Simulation summary

1. PbSnSeTe (R3m): PBEsol lattice constant a 4.381 Å, unit-cell edge length c 21.45 Å, crystal density 7.443 g/cc, mean NN distance 3.046 Å, smallest first-neighbour distance of lead 3.076 Å, longest Pb–X distance (X = first-shell neighbor) 3.193 Å
2. tungsten disulfide (Pa-3): PET-OMat-S (machine-learned potential) (remark: doubtful: it includes the strain energy of another functional's geometry) energy difference ΔE with respect to the R3m phase 660.9 meV/atom
3. LiPtFeF6 (lithium platinum iron fluoride) (P-31c): PBE+U ΔHf -2.21 eV/atom
4. NiTaSe2Te2 (P-6m2): PBEsol DOS within ~0.2 eV of EF 0.557 states/eV per atom
5. Ni-Ag-Al compound NiAg2Al5 (Pmm2): PBEsol atomic volume 15.2 A^3/atom
6. titanium orthosilicate (P-42_1m): rigid-ion Morse (force field) B0 259 GPa
7. NaCuTiN2 (P-4m2): PBE average electron effective mass 0.86 m0
8. Sn2SeCTe5 (P3m1): HSE06 (remark: doubtful: the step to a band edge, which was taken from another method's bands, may not hold here) computed electronic band gap 0.00 eV